DFT results

compound	space group	system	functional	remark	typical nearest-neighbor distance d(Ti–Ti) [Å]	typical interatomic distance from titanium to the closest silicon atom [Å]	typical nearest-neighbor distance d(Si–Si) [Å]
orthorhombic TiSi2 (titanium disilicide)	Cmcm	antisite disorder, degree of long-range order η = 0.50, 1 for perfect order, 0 for a random alloy	PBEsol	the lattice partly rebuilt itself on relaxing; a cell changed shape, which a film might not allow	2.82	2.53	2.46